Calculated properties

Compound, System, Functional, Remark, "Infrared intensity I⊥ (per cell, field perpendicular to the surface plane) [km/mol]"
amorphous SiO2 with 4.1 OH per nm², "band of the C-H stretch of CH bonded to two C and Hf (5 modes per cell) at the reacting site before the step O-H* + O-Hf(C5H5)(NMe2)2* → (O)2Hf(C5H5)(NMe2)* + HNMe2 (earlier: HfCp(NMe2)3 binds at O-H and loses NMe2 as HNMe2), 1.5 nm² cell", rev-vdW-DF2, "not checked against measurements; one small patch, and a learned potential made the glass", 1.4
Si(100)-(2×1):H with one H bonded to each Si of every dimer, "band of the antisymmetric C-H stretch of CH3 bonded to N (the higher in wavenumber of 2 such; one mode per cell) at the reacting site after the step Si-H* + Hf(NEtMe)4 → Si-Hf(NEtMe)3* + HNEtMe, 1.2 nm² per periodic cell", rev-vdW-DF2, not checked against measurements; the product may have lower forms, 0.3